Calculated properties

transition-state theory on r2SCAN+rVV10 predicts that the reaction SiH3* → SiH2* + H* (decomposition of an adsorbed fragment; the group's H moves to a surface Si atom that is three or more bonds from its site, and its Si atom bonds to a surface Si atom that is bonded to its site) at the two atoms of one dimer (Si-SiH3 and Si-H) on Si(001)-2×1 surface with a single subsurface Ge atom beneath the reactive site, otherwise clean (2.36 nm² cell) (remark: this method missed its lab check on barriers; a bare dimer is flat rather than buckled in some state; a spin crossing wasn't calculated; a structure isn't fully relaxed) has a log k (base 10, s⁻¹), 400 °C of 5.7, a log k (base 10, s⁻¹), 600 °C of 7.3, a log k (base 10, s⁻¹), 800 °C of 8.2 and a log k (base 10, s⁻¹), 1000 °C of 8.9. transition-state theory on rev-vdW-DF2//r2SCAN+rVV10 predicts that the reaction O-H* + AlEt3 → O-AlEt2* + C2H6 (first ligand exchange) on hydroxylated (-111) surface of monoclinic HfO2, bearing 2.3 terminal and 2.3 bridging OH groups per square nanometre (1.31 nm² cell) (remark: r2SCAN+rVV10 missed its lab check on barriers; other bonds change too) has a log k (base 10, s⁻¹) referenced to the adsorbed state, T = 100 °C of 8.3, a log k (base 10, s⁻¹) referenced to the adsorbed state, T = 200 °C of 9.2, a log k (base 10, s⁻¹) referenced to the adsorbed state, T = 300 °C of 9.8 and a log k (base 10, s⁻¹) referenced to the adsorbed state, T = 400 °C of 10.2. transition-state theory on rev-vdW-DF2//r2SCAN+rVV10 predicts that the reaction H* + H* → H2(g) (recombinative desorption) at an atom of a step's edge and a top atom bonded to it (Si-H and C-H) on H-terminated 4H-SiC(000-1) with bilayer steps (2.62 nm² cell) (remark: r2SCAN+rVV10 missed its lab check on barriers) has a log k (base 10, s⁻¹), 1100 °C of 1.9, a log k (base 10, s⁻¹), 1350 °C of 3.7 and a log k (base 10, s⁻¹), 1600 °C of 5.0. transition-state theory on r2SCAN+rVV10 predicts that the reaction BH3(g) → BH2* + H* (dissociative adsorption) at the two atoms of one dimer (bare Ge and bare Ge) on clean Ge(001)-(2×1) surface, εxx = εyy = −1.5% (2.48 nm² cell) (remark: this method missed its lab check on barriers) has a log k (base 10, s⁻¹) referenced to the adsorbed state, T = 300 °C of 12.1 and a log k (base 10, s⁻¹) referenced to the adsorbed state, T = 400 °C of 12.2.